When a free pair of neutral molybdenum and cadmium atoms (lowest-lying state found, rV(r)/(Z_1Z_2) in atomic units) is calculated with scalar-relativistic r2SCAN (remark: not checked against measurements), the V(r)/[Z₁Z₂e²/(4πε₀r)] at a separation of 0.8 Å is 0.0159, the V(r)/[Z₁Z₂e²/(4πε₀r)] at a separation of 0.9 Å is 0.0108, the V(r)/[Z₁Z₂e²/(4πε₀r)] at a separation of 1 Å is 0.00752, the V(r)/[Z₁Z₂e²/(4πε₀r)] at a separation of 1.1 Å is 0.00537, the V(r)/[Z₁Z₂e²/(4πε₀r)] at a separation of 1.2 Å is 0.00390 and the V(r)/[Z₁Z₂e²/(4πε₀r)] at a separation of 1.3 Å is 0.00287.
When a free pair of neutral sulfur and niobium atoms (lowest-lying state found, rV(r)/(Z_1Z_2) in atomic units) is calculated with scalar-relativistic r2SCAN (remark: not checked against measurements), the V(r)/[Z₁Z₂e²/(4πε₀r)] at a separation of 0.5 Å is 0.0649, the V(r)/[Z₁Z₂e²/(4πε₀r)] at a separation of 0.6 Å is 0.0446, the V(r)/[Z₁Z₂e²/(4πε₀r)] at a separation of 0.7 Å is 0.0322, the V(r)/[Z₁Z₂e²/(4πε₀r)] at a separation of 0.8 Å is 0.0236, the V(r)/[Z₁Z₂e²/(4πε₀r)] at a separation of 0.9 Å is 0.0170 and the V(r)/[Z₁Z₂e²/(4πε₀r)] at a separation of 1 Å is 0.0120.
We ran scalar-relativistic r2SCAN on a free pair of neutral lithium and niobium atoms (lowest electronic state found, positive when Nb carries the partial positive charge) and found that its μ at 0.8 Å separation is 2.71 D, its μ at 0.9 Å separation is 2.64 D, its μ at 1 Å separation is 2.39 D, its μ at 1.1 Å separation is 2.04 D, its μ at 1.2 Å separation is 1.63 D and its μ at 1.3 Å separation is 1.26 D.
We ran r2SCAN ΔSCF on r2SCAN+rVV10 geometries on an Al atom (in C2H6Al; bonded to 2 C, and to 2 O of the surface) of reacted AlMe3 (split into C2H6Al (on O) and CH3 (on Al)) on amorphous Al$_2$O$_3$ with 7.2 OH groups/nm² (at a coverage of 0.90/nm²) (remark: not checked against measurements; one small patch, and a learned potential made the glass; the surface is metastable, as it has a lower form; other products may be lower) and found that its ΔBE(Al 2p3/2) vs. Al bonded to 3 C in AlMe3(g) is -0.99 eV, its initial-state part of the Al 2p3/2 shift (relative to Al bonded to 3 C in gaseous AlMe3) is 0.00 eV and its final-state (screening) part of the Al 2p3/2 shift (relative to Al bonded to 3 C in gaseous AlMe3) is -0.99 eV.
When the reaction CH$_3$CH(a) → CH$_3$C(a) + H(a) on PtSi(011), Si termination, b < a < c axis convention is calculated with harmonic transition-state theory on rev-vdW-DF2 (remark: this method missed its lab check on barriers), the decadic logarithm of the forward rate coefficient in s⁻¹ at 200 °C is -2.1, the decadic logarithm of the forward rate coefficient in s⁻¹ at 300 °C is 0.6 and the decadic logarithm of the forward rate coefficient in s⁻¹ at 400 °C is 2.5.
When C$_{\mathrm{i}}$ in Ir (space group Fm$\bar{3}$m) is calculated with r2SCAN meta-GGA (remark: not checked against measurements), the ΔE$_f$ relative to the most stable C site is 0.00 eV.
When the recoil ejection of SiH3 from the surface of Si(110), with one H on each top Si atom, then modified (added H: 4.8 per nm²) (kick along the outward normal to the group SiH3 as a whole, which has 1 Si-Si bond to the surface and whose Si lies 0.97 Å below the highest atom, 1.25 nm² cell at 0 K, one trajectory after a recoil of 4.104 eV) is calculated with r2SCAN molecular dynamics, the force on SiH$_3$ at 11.73 fs (positive back toward the surface) is 1.90 eV/Å, the force on SiH$_3$ at 21.92 fs (positive back toward the surface) is 1.92 eV/Å, the force on SiH$_3$ at 37.24 fs (positive back toward the surface) is 1.65 eV/Å, the force on SiH$_3$ at 55.31 fs (positive back toward the surface) is 1.39 eV/Å and the force on SiH$_3$ at 79.51 fs (positive back toward the surface) is 0.6 eV/Å.
When CH$_3$N(CH$_3$)CH$_2$CHN(CH$_3$)CH$_3$(a) → CH$_3$N(CH$_3$)CH$_2$CN(CH$_3$)CH$_3$(a) + H(a) on NiAl(110)-Al/Ni is calculated with harmonic transition-state theory on r2SCAN+rVV10//rev-vdW-DF2 (remark: the same calculation in rev-vdW-DF2 missed its lab check on barriers), the decadic logarithm of the forward rate coefficient in s⁻¹ at 200 °C is 4.9, the decadic logarithm of the forward rate coefficient in s⁻¹ at 300 °C is 6.4, the decadic logarithm of the forward rate coefficient in s⁻¹ at 400 °C is 7.4 and the log10 of the reverse rate coefficient in s⁻¹ per surface site at 300 °C, for unit coverages of the reacting species is 6.5.
We ran r2SCAN meta-GGA on complex of one oxygen vacancy and 2 hydrogen atoms near the a-HfO$_2$/a-In$_2$O$_3$ interface (6.5 Å from interface 1 on the amorphous In$_2$O$_3$ side) (remark: one site in one model; a lower structure may be missing; includes a wider rearrangement of the stack; not checked against measurements) and found that its total binding energy with respect to 2 isolated H atoms (positive = stable), with the charge state held at +2 is 5.54 eV.
When a free-standing (100) film of 6 cation layers cut from polar orthorhombic (Pca21) HfO2 (polar axis c, with 4 H2O taken up on each face per 25 Å² cell) is calculated with r2SCAN on r2SCAN+rVV10 geometries (remark: not checked against measurements; some molecules are loosely bound and turn easily; sensitive to the arrangement of H), the abs. face-to-face vacuum-level offset is 0.01 eV.
When Ta$_{\mathrm{In}}$ in ZnInGaO$_4$ (space group R3m) (ordered structure, charge state +2, phonon-carrier scattering neglected, defect concentration 1×10²⁰ cm⁻³, directionally averaged) is calculated with PBEsol (partly with r2SCAN force constants) + T-matrix and Boltzmann transport (remark: the same calculation in r2SCAN missed its lab check on dopants that give free carriers; the defect's scattering is probably a little low; the real, disordered material conducts heat much less well), the phonon thermal conductivity at 300 K with defect-induced force-constant changes but no mass difference is 19.5 W m⁻¹ K⁻¹.
We ran r2SCAN ΔSCF on r2SCAN+rVV10 geometries on a C atom (bonded to 3 H and C; one of 2 alike) of intact adsorbed HNEt2 on clean CoSi$_2$(111) with the surface stacking sequence Si/Co/Si (at a coverage of 0.91/nm²) (remark: not checked against measurements; the hole is probably overscreened in this small cell) and found that its core-level C 1s binding-energy shift (relative to C bonded to 3 H and C in gaseous HNEt2, after adding the adsorbate-free surface's work function) is 0.05 eV and its final-state (screening) part of the C 1s shift (relative to C bonded to 3 H and C in gaseous HNEt2, after adding the adsorbate-free surface's work function) is -1.75 eV.
When LaRuGe (space group P4/nmm) (at the r2SCAN equilibrium geometry) is calculated with HSE06 + Boltzmann transport with a constant mean free path (remark: the same calculation in r2SCAN missed its lab check), the effective carrier density derived from the magnitude of the averaged Hall coefficient at 295 K is 2.73 ×10²² cm⁻³ and the ratio of Hall mobility to mean free path (in nm) at 295 K is 1.39 cm²/(V s).
When initially clean bixbyite In$_2$O$_3$(111) with 4.5 adsorbed H atoms per nm² (1.78 nm² surface cell) is calculated with r2SCAN+rVV10 (remark: a rebuilt layer, which a real surface needn't reach; electrons probably enter the slab's conduction band, so it's sensitive to the cell and method), the no. of broken back bonds (whole cell) is 1.
When the gas-phase dissociative ionization e⁻ + RuI(CO)3 → RuI(CO)2 + CO⁺ + 2 e⁻ is calculated with r2SCAN-D4//ωB97X-D3(BJ) (remark: not checked against measurements), the thermodynamic threshold (T = 0 K) is 15.27 eV.
We ran ωB97M-V//ωB97X-D3(BJ) on the gas-phase protolysis Si(CH3)3(N(CH3)2) + HI → SiI(CH3)2(N(CH3)2) + CH4 and found that its Eckart κ(T) for the highest transition state at T = 100 °C is 1.4, its Eckart κ(T) for the highest transition state at T = 200 °C is 1.2, its Eckart κ(T) for the highest transition state at T = 300 °C is 1.1 and its Eckart κ(T) for the highest transition state at T = 400 °C is 1.1.
When the AbA/CaC/AcA polytype of 3-layer WS$_2$ (stacking notation starts at the bottom, capitals mark anions) is calculated with r2SCAN+rVV10, the lattice parameter fixed to that of the isolated monolayer is 3.173 angstrom.
We ran r2SCAN+rVV10 on a free-standing (110) film of 4 cation layers cut from rutile (P42/mnm) TiO2 (2×1 cell, with 2 NH3 taken up on each face per 38 Å² cell) (remark: not checked against measurements; these methods wrongly put other TiO2 phases below rutile) and found that its total energy minus the energies of bulk rutile (P42/mnm) and isolated NH$_3$ at 0 K is 12.3 meV per cation.
When F atom adsorbed on bare ZrN(100) (surface coverage 0.73 /nm²) is calculated with vdW-DF2, the closest bonding distance of adsorbate F to surface Zr is 2.00 angstrom.
When B$_{\mathrm{Ge}}$ in tetragonal GeO$_2$ is calculated with r2SCAN with HSE06 band edges + a polaron self-interaction correction (remark: this method missed its lab check on levels), the no-phonon line energy for electron trapping by the defect in charge state 0 is 2.36 eV, the structural relaxation energy after a defect of charge 0 captures an electron is 1.10 eV, the mean phonon energy ħω for electron capture at q = 0 is 67 meV, the lower limit of the Huang-Rhys parameter for electron capture at q = 0 is 16.3, the classical activation energy for non-radiative electron capture by a centre of charge 0 is 0.37 eV and the PL FWHM (300 K, electron capture, initial charge 0) is 0.69 eV.
When the reaction Ru(CH3C(O)CHC(CH2)O)(acac)2* → Ru(acac)2* + CH3C(O)CHC(CH2)O* on Ru(10-15) (acac: acetylacetonate) is calculated with rev-vdW-DF2 (remark: this method missed its lab check), the E$_{TS}$ − E$_{IS}$, with the adsorbed reactant as initial state is 0.70 eV.
We ran transition-state theory on rev-vdW-DF2//r2SCAN+rVV10 on the reaction SiMe2(NMe2)2 → SiMe2(NMe2)* + NMe2* (SiMe2(NMe2)2 = bis(dimethylamino)dimethylsilane) on hydroxylated m-ZrO$_2$($\bar{1}$11) with 4.5 bridging OH/nm² (1.33 nm² supercell, gas pressure 10 Pa) (remark: this method missed its lab check on sticking probabilities; a lower path may exist; includes a rearrangement of the surface; the product can fall back, so it assumes a further step that takes 1 s; with estimated vibrations) and found that its log10 of the net rate per site in s⁻¹ at 150 °C, ignoring competing reactions is -9.5, its log10 of the net rate per site in s⁻¹ at 250 °C, ignoring competing reactions is -8.5, its log10 of the net rate per site in s⁻¹ at 350 °C, ignoring competing reactions is -9.4 and its log10 of the net rate per site in s⁻¹ at 450 °C, ignoring competing reactions is -10.4.
We ran ωB97M-V//ωB97X-D3(BJ) on the gas-phase dissociative electron attachment e⁻ + AsH(tBu) → As(tBu)⁻ + H (remark: not checked against measurements) and found that its thermodynamic threshold (T = 0 K) is 2.01 eV.
We ran GGA-PBEsol on antipolar orthorhombic (Pbca) Hf0.5Zr0.5O2 with Gd on 6.25% of the cation sites, Ge on 3.12% of the cation sites and compensating vacancies on 1.56% of the O sites (stress-free, one quasi-random Zr15Hf14Gd2GeO63 cell) (remark: not checked against measurements) and found that its shortest axis of the pseudocubic unit cell is 5.035 angstrom, its intermediate edge length of the pseudocubic cell is 5.065 angstrom and its longest pseudocubic axis is 5.243 angstrom.
We ran r2SCAN with HSE06 band edges on O$_{\mathrm{i}}$ in Al$_7$BN$_8$ (space group Cm) (chemically ordered alloy, growth conditions giving the lowest formation energy, Δμ(O) = -4.03 eV with respect to elemental O) (remark: a lower state may be missing; the host itself is unstable; the chemical potentials are unsure; not checked against measurements) and found that its energy of formation for net charge -2 with the electron chemical potential at the VBM is 8.59 eV.
When a free pair of neutral yttrium and zirconium atoms (lowest electronic state found, positive when Zr carries the partial positive charge) is calculated with scalar-relativistic r2SCAN, the μ at 0.3 Å separation is -0.41 D, the μ at 0.35 Å separation is -0.53 D, the μ at 0.4 Å separation is 0.76 D, the μ at 0.45 Å separation is 0.00 D, the μ at 0.5 Å separation is -0.12 D and the μ at 0.6 Å separation is -0.32 D.
When the 14 O atoms (those within 4 Å of the defect) at an O vacancy holding one H (charge +1; as H on metal; the missing O was bonded to 1 In, 1 Ga and 2 Zn; nearest metals Zn at 1.6 Å, In at 2.0 Å, Ga at 2.5 Å, Zn at 3.1 Å and Zn at 3.3 Å) in amorphous indium gallium zinc oxide with an atomic ratio of In:Ga:Zn = 1:1:2 is calculated with r2SCAN meta-GGA (remark: not checked against measurements; a learned potential made the glass; includes a lasting rearrangement of the glass; without the cell's charged background, about 0.2 eV higher per unit of positive charge), the average initial-state O 1s BE shift vs. the same atoms in the defect-free cell is 0.10 eV.
When one impact of a neutral 6.8 eV Xe atom on bare Pt(111) (incident at 45° from the normal, on a line that passes 1.59 Å from Pt at the top and 1.69 Å from Pt at the top, slab at 0 K, at the moment of the greatest force on the projectile) is calculated with r2SCAN molecular dynamics (remark: one trajectory, not a mean), the F$_{net}$ on the projectile is 8.5 eV/Å, the distance r from the incident particle to the nearest Pt atom is 2.24 angstrom, the depth of the impinging particle referenced to the topmost atom of the host (positive downwards) is -1.90 angstrom and the E$_{kin}$ of the projectile is 3.93 eV.
When the reaction C5H7O2* + H2O → Hacac + OH* at a full inhibitor layer of acetylacetone (enol) (bound by Hacac + OH* → C5H7O2* + H2O; 2.8 per nm²) on wurtzite CoO(0001) with 5.7 bridging OH per nm² (a model of cobalt's native oxide) (1.40 nm² cell, gas at 10 Pa) is calculated with transition-state theory on rev-vdW-DF2//r2SCAN+rVV10 (remark: r2SCAN+rVV10 missed its lab check on layers' densities and losses; a higher saddle may lie on the way; a lower path may exist; includes a rearrangement of the surface; the saddle may be that of another motion; this method nearly closes the oxide's gap), the Arrhenius activation energy of the reaction from the adsorbed state at 250 °C is 1.60 eV and the log10[k(250 °C)/s⁻¹] for the adsorbed precursor state reacting is -1.6.
When the etch step (*O)3Si(NH2) + HF(g) + H2O(g) → (*O)2SiF(NH2) + *OH + H2O(g) (HF breaking the Si-O back bond, with H2O as the proton's relay) on (101) surface of α-cristobalite SiO$_2$ with a single-silanol density of 4.9 nm⁻² (1.63 nm² surface cell) is calculated with rev-vdW-DF2//r2SCAN+rVV10 (remark: not checked against measurements; a better way to the gas may need less), the desorption energy of the gas-phase product is 0.48 eV.
When Pt grown pseudomorphically on the clean TiN(100) surface is calculated with rev-vdW-DF2 (remark: the same calculation in r2SCAN+rVV10 missed its lab check on wetting; the program warned about an electronic state), the cohesive energy per atom of the first monolayer on the substrate, including film–substrate bonding, vs. free atoms (positive = bound) is 5.15 eV.
When an In atom (neighbours O at 2.05, 2.10, 2.10, 2.15 and 2.17 Å; nearest metal Ga at 3.00 Å) in amorphous indium gallium zinc oxide with an atomic ratio of In:Ga:Zn = 5:1:3 (no defects, quench #3) is calculated with r2SCAN meta-GGA (remark: not checked against measurements; a learned potential made the glass), the initial-state In 1s binding energy relative to the average for indium in the defect-free film is -0.19 eV.